Calculated properties

Calculations on Ti on In's site at the P core of the 90° Shockley partial in InP (space group F-43m) (Burgers vector 1/6⟨112⟩, line along ⟨110⟩, glide plane (111), core structure: glide set, with the double-period reconstruction, one defect per 16.7 Å of line) with r2SCAN yield a d_NN(Ti) at the dislocation core, q = 0 of 2.40 Å, a Löwdin charge on Ti at the dislocation core in charge state 0 of 0.92 e, a Hirshfeld-projected atomic moment of titanium at the dislocation core for defect charge 0 of 0.83 Bohr magnetons, a distance of the lowest-energy site from the dislocation core centre, charge state 0 of 2.6 Å and an excess Voronoi volume, in the undecorated dislocation core, of the lowest-energy site for defect charge 0 of -0.1 %.
Calculations on Ti interstitial at the perfect 60° dislocation in Si (space group Fd-3m) (Burgers vector 1/2⟨110⟩, line along ⟨110⟩, glide plane (111), core structure: glide set, with a 5/7 ring and its core atoms paired along the line, one defect per 15.4 Å of line) with r2SCAN yield a d_NN(Ti) at the dislocation core, q = +1 of 2.50 Å, a Löwdin charge on Ti at the dislocation core in charge state +1 of 0.75 e, a Hirshfeld-projected atomic moment of titanium at the dislocation core for defect charge +1 of 0.76 Bohr magnetons, a distance of the lowest-energy site from the dislocation core centre, charge state +1 of 2.2 Å and an excess Voronoi volume, in the undecorated dislocation core, of the lowest-energy site for defect charge +1 of 7.1 %.
Calculations on Ti on C's site at the 90° Shockley partial in C (space group Fd-3m) (Burgers vector 1/6⟨112⟩, line along ⟨110⟩, glide plane (111), core structure: glide set, with the double-period reconstruction, one defect per 10.1 Å of line) with r2SCAN yield a d_min(Ti–X) in bulk, X = any neighboring atom, charge state 0 of 1.80 Å, a q_Löwdin(Ti), bulk, defect charge 0 of 0.89 e and a ΔV_rel (bulk, q = 0) of 11.4 Å^3.